Simulation summary

diffusion of the Al self-interstitial along the coincidence interface of NiAl(110) with N-terminated wurtzite AlN(000-1), domain-matched at 8:11 surface unit cells, 12.4° twist, AlN carrying strains of 3.7% and -2.7% / PBEsol (remark: the same calculation in r2SCAN missed its lab check; an idealized interface; the defect's lowest form includes an antisite, and might come apart; may depend on the cell's width) / E_m along [1-10]: 1.74 eV
O interstitial near the amorphous HfO2/monolayer MoS2 interface, layer: amorphous HfO2, distance from interface 1: 5.5 Å, bonded atoms: 1 Hf + 1 O (charge +1), 3 Hf (charge -2) / HSE06+D3(BJ) (remark: one site in one model; one charge is only metastable; the glass itself may hold the carrier; this method missed its lab check) / trap level E_t(+1/0) measured from E_V of the MoS2 monolayer: -0.05 eV / (+1/0) transition level below the conduction band minimum of monolayer MoS2: 2.17 eV / thermodynamic charge-state transition energy (+1/0) measured from the valence band top of amorphous HfO2: 0.81 eV / trap depth below the conduction band of amorphous HfO2, +1/0 transition: 4.74 eV
clean Si(100)-p(2×2) with buckled dimers, C atom (bonded to H, N and 2 C; one of 2 alike) of intact adsorbed SiH3(NiPr2), surface coverage 0.85 nm⁻² / HSE06 ΔSCF on r2SCAN+rVV10 geometries (remark: not checked against measurements; at best metastable, as a reacted form is lower) / core-level C 1s binding-energy shift (relative to C bonded to H, N and 2 C in gaseous SiH3(NiPr2)): -0.22 eV
*MoBr4 → *MoBr3 + *Br on Mo(110) predosed with silicon to 10.7 atoms nm⁻², simulation cell of 1.12 nm² in the surface plane / r2SCAN+rVV10//rev-vdW-DF2 (remark: the same calculation in rev-vdW-DF2 missed its lab check on clean surfaces' barriers; no saddle was found on the path; the top lies below the separated reactants or products) / barrier along the proposed path, relative to the adsorbed reactant: -0.01 eV / peak energy of the proposed reaction pathway with respect to the gaseous reactant: -2.59 eV
bilayer of GaSe-type In2SSe (S-In-In-Se from the bottom) midway between AbbA BaaB and AbbA CbbC stacking, site order: bottom to top, uppercase = anion / rev-vdW-DF2 (remark: not checked against measurements; sensitive to the choice of valence shells) / stacking energy relative to AbbA BaaB: 15.78 meV per unit cell / van der Waals gap (distance between facing atomic planes): 3.115 angstrom
amorphous oxide of Ga and Zn in the atomic ratio 1:1, Ga atom (bonded to 4 O; 3.68 Å from the defect) at an O vacancy holding one H (charge -1; as H on metal; the missing O was bonded to 2 Ga and 1 Zn; nearest metals Ga at 1.2 Å, Ga at 1.7 Å, Zn at 2.7 Å, Ga at 3.5 Å and Zn at 3.6 Å) / HSE06 on r2SCAN geometries (remark: such values missed their lab check; a learned potential made the glass; metals trap two of the electrons) / ⁷¹Ga quadrupole coupling C_Q (eQV_zz/h): 11.4 MHz
amorphous Al2O3 with 7.2 OH groups/nm², surface O atom (bonded to 2 Al, and to Zn of the adsorbate; 2.2 Å below the adsorbate-free surface's top heavy atom) beside the adsorbed product of the step O-H* + ZnEt2 → O-ZnEt* + C2H6, surface coverage 0.90 nm⁻² / r2SCAN+rVV10 (remark: one small patch, and a learned potential made the glass; the surface is metastable, as it has a lower form; the product may have lower forms) / shortest O–Al bond length: 1.78 angstrom / longest O-Al bond distance: 1.83 angstrom / interatomic distance of the O-Zn bond (substrate to adsorbate): 1.98 angstrom
amorphous La2Hf2O7, reaction Hf-O + HF → Hf-F + H-O of one molecule with one Hf-O bond, at one 2.3 Å bond picked as typical, with the attacked Hf bonded to 7 O, and the leaving O to 3 Hf and 2 La at angles of 80°, 93°, 99° and 159° to the bond / PBE0-D3(BJ) on r2SCAN+rVV10 geometries (remark: a learned potential made the glass; the molecule falls apart with no barrier; the attacked bond doesn't fully break) / theoretical product-state energy gap of the cell at the Gamma point: 6.11 eV
gaseous Mn(SiH3)(CO)5⁻, doublet, anion of: pentacarbonyl(silyl)manganese / ωB97X-D3(BJ) / largest C–Mn–Si bond angle: 174 degrees
lone Mn adatom at a square-microfaceted A step on Re(0001) / RPBE (remark: the same calculation in r2SCAN+rVV10 missed its lab check on barriers; functionals disagree on its spin) / migration barrier on the upper terrace, by hopping: 0.033 eV / barrier to adatom hopping along the ascending step edge, on the lower terrace side: 0.457 eV / energy barrier for an adatom at the upper step edge to hop down to the lower terrace: 0.306 eV / additional step-edge barrier for hopping down, taken as descent saddle energy minus terrace saddle energy: 0.360 eV / E_a for step descent by exchange (initial state at the upper step edge): 0.747 eV / E_ES (exchange), descent saddle relative to terrace saddle: 0.801 eV
Ta2N [P-31m], Fe migration by the vacancy mechanism, on Ta's site, paired with a vacancy of Ta / r2SCAN (remark: not checked against measurements; activation energies built on it missed their lab check) / barrier to migration parallel to the (001) plane: 3.20 eV / upper bound on the 3D migration barrier: 3.60 eV / E_saddle,max (solute hops) − E_min (solute–vacancy pair): 1.70 eV
zinc blende InP, H_i–Cd_In center, charge 0, C3v symmetry, atom: the defect's H, with 1 P and 1 Cd as neighbours / r2SCAN / largest wavenumber from the one-atom partial Hessian (rest of the lattice frozen): 2370 cm^-1 / Einstein-oscillator wavenumber ν̃_E for one atom vibrating along its second-stiffest axis in an otherwise rigid lattice: 435 cm^-1 / ν̃_E (softest axis, all other atoms fixed): 434 cm^-1